melt-quenched amorphous HfTaOx (Hf:Ta = 51:49) by r²SCAN with HSE06's shift (remark: a learned potential made the glass) => calculated band gap energy by the Tauc method 4.73 eV, refractive index at 633 nm 2.135
melt-quenched amorphous yttrium lanthanum oxide (La/(Y+La) = 0.33) by r²SCAN+rVV10 (remark: a learned potential made the glass) => dens. 5.428 g/cm^3, E-modulus 96.1 GPa, mean coordination of the cations 6.04, mean bond length 2.338 Å, formation energy E_f -3.74 eV atom⁻¹
melt-quenched amorphous Ga–Ge–Se (11 at.% Ga, 31 at.% Ge and 58 at.% Se) by DFT (r2SCAN) (remark: a learned potential made the glass) => total dielectric constant (electronic + ionic) 14.0
amorphous Si33Sb20Te32Se15 by r²SCAN with HSE06's shift (remark: a learned potential made the glass) => refractive index at 1550 nm 3.322
melt-quenched amorphous La-Zr-Al-O-N (cation ratio La:Zr:Al = 44:35:21, N/(N+O) = 0.5) by r²SCAN+rVV10 (remark: a learned potential made the glass) => dens. 5.455 g/cm^3, E-modulus 95.7 GPa, mean coordination of the cations 5.42, mean bond length 2.291 Å, formation energy E_f -2.53 eV atom⁻¹
melt-quenched amorphous Si-Y-O-N (cation ratio Si:Y = 72:28, N/(N+O) = 0.23) by DFT (r2SCAN) (remark: a learned potential made the glass) => total dielectric constant (electronic + ionic) 9.38
melt-quenched amorphous zinc tin hafnium oxide (Sn/(Zn+Sn+Hf) = 0.12, Hf/(Zn+Sn+Hf) = 0.08) by r²SCAN with HSE06's shift (remark: a learned potential made the glass) => refractive index at 633 nm 2.055
melt-quenched amorphous zirconium silicon tellurium oxide (Zr/(Zr+Si+Te) = 0.21, Si/(Zr+Si+Te) = 0.1) by DFT (r2SCAN) (remark: a learned potential made the glass) => total dielectric constant (electronic + ionic) 18.4
amorphous Si53Mg39B8 oxynitride with 15% N by r²SCAN with HSE06's shift (remark: a learned potential made the glass) => calculated band gap energy by the Tauc method 5.88 eV, refractive index at 633 nm 1.638
melt-quenched amorphous Si-La-B-O-N (cation ratio Si:La:B = 71:18:11, N/(N+O) = 0.27) by DFT (r2SCAN) (remark: a learned potential made the glass) => total dielectric constant (electronic + ionic) 8.35
amorphous Ge40Se38Te22 by r²SCAN+rVV10 (remark: a learned potential made the glass) => dens. 4.841 g/cm^3, E-modulus 21.7 GPa, average atomic coordination 2.77, mean bond length 2.505 Å, formation energy E_f -0.0865 eV atom⁻¹
a-Si46N28H15C11 (mass density 2.765 g cm⁻³) by DFT (r2SCAN) (remark: a learned potential made the glass) => total dielectric constant (electronic + ionic) 10.7
amorphous Si39Al30La19Ta12 oxynitride with 20% N by a learned potential => dens. 4.283 g/cm^3, atomic density 73.57 atoms/nm³, average cation CN 4.838
amorphous Al56K26Si18 oxide by r²SCAN with HSE06's shift (remark: a learned potential made the glass) => calculated band gap energy by the Tauc method 5.44 eV, refractive index at 633 nm 1.532
melt-quenched amorphous ZrAlSiHfOx (Zr:Al:Si:Hf = 63:22:8:7) by r²SCAN with HSE06's shift (remark: a learned potential made the glass) => calculated band gap energy by the Tauc method 5.23 eV, refractive index at 633 nm 2.047
melt-quenched amorphous silicon magnesium oxide (Mg/(Si+Mg) = 0.22) by DFT (r2SCAN) (remark: a learned potential made the glass) => energy of formation -2.897 eV atom⁻¹
amorphous Si53Mg47 oxynitride with 41% N by r²SCAN+rVV10 (remark: a learned potential made the glass) => dens. 2.899 g/cm^3, E-modulus 147 GPa, mean coordination of the cations 4.37, mean bond length 1.892 Å, formation energy E_f -2.20 eV atom⁻¹
melt-quenched amorphous Si-Y-O-N (cation ratio Si:Y = 82:18, N/(N+O) = 0.39) by r²SCAN with HSE06's shift (remark: a learned potential made the glass) => calculated band gap energy by the Tauc method 4.99 eV, refractive index at 633 nm 1.799
melt-quenched amorphous TiNbOx (Ti:Nb = 52:48) by r²SCAN with HSE06's shift (remark: a learned potential made the glass) => calculated band gap energy by the Tauc method 4.01 eV, refractive index at 633 nm 2.346
amorphous Si81Mg19 oxynitride with 77% N by DFT (r2SCAN) (remark: a learned potential made the glass) => total dielectric constant (electronic + ionic) 8.37
melt-quenched amorphous W-doped In₂O₃ (16 cation % W) by r²SCAN+rVV10 (remark: a learned potential made the glass) => dens. 7.014 g/cm^3, E-modulus 95.4 GPa, mean coordination of the cations 5.73, mean bond length 2.120 Å, formation energy E_f -1.89 eV atom⁻¹
melt-quenched amorphous silicon lanthanum magnesium oxide (La/(Si+La+Mg) = 0.15, Mg/(Si+La+Mg) = 0.06) by hybrid DFT (HSE06) (remark: a learned potential made the glass) => calculated band gap Eg including band-tail states 5.79 eV
melt-quenched amorphous ZnHfSnOx (Zn:Hf:Sn = 74:20:6) by r²SCAN+rVV10 (remark: a learned potential made the glass) => dens. 6.555 g/cm^3, E-modulus 104 GPa, mean coordination of the cations 4.66, mean bond length 2.018 Å, formation energy E_f -2.11 eV atom⁻¹
melt-quenched amorphous InGeSnWOx (In:Ge:Sn:W = 45:24:23:8) by r²SCAN+rVV10 (remark: a learned potential made the glass) => dens. 6.203 g/cm^3, E-modulus 91.6 GPa, mean coordination of the cations 5.44, mean bond length 2.041 Å, formation energy E_f -1.82 eV atom⁻¹
melt-quenched amorphous Ge–As–S (6 at.% Ge, 19 at.% As and 75 at.% S) by DFT (r2SCAN) (remark: a learned potential made the glass) => total dielectric constant (electronic + ionic) 6.53
melt-quenched amorphous SiNaTiOx (Si:Na:Ti = 50:31:19) by DFT (r2SCAN) (remark: a learned potential made the glass) => total dielectric constant (electronic + ionic) 7.26
melt-quenched amorphous SiMgOx (Si:Mg = 56:44) by DFT (r2SCAN) (remark: a learned potential made the glass) => total dielectric constant (electronic + ionic) 6.70
melt-quenched amorphous titanium silicon germanium oxide (Si/(Ti+Si+Ge) = 0.21, Ge/(Ti+Si+Ge) = 0.08) by r²SCAN with HSE06's shift (remark: a learned potential made the glass) => calculated band gap energy by the Tauc method 4.26 eV, refractive index at 633 nm 2.109
melt-quenched amorphous AlGeOx (Al:Ge = 54:46) by r²SCAN with HSE06's shift (remark: a learned potential made the glass) => calculated band gap energy by the Tauc method 4.54 eV, refractive index at 633 nm 1.716
melt-quenched amorphous Ge–Si–Se–S (23 at.% Ge, 29 at.% Si, 24 at.% Se and 24 at.% S) by r²SCAN+rVV10 (remark: a learned potential made the glass) => dens. 3.295 g/cm^3, E-modulus 33.8 GPa, average atomic coordination 3.02, mean bond length 2.325 Å, formation energy E_f -0.256 eV atom⁻¹
melt-quenched amorphous titanium zirconium oxide (Zr/(Ti+Zr) = 0.32) by DFT (r2SCAN) (remark: a learned potential made the glass) => total dielectric constant (electronic + ionic) 27.8
amorphous Ta73Mg27 oxide by DFT (r2SCAN) (remark: a learned potential made the glass) => total dielectric constant (electronic + ionic) 16.8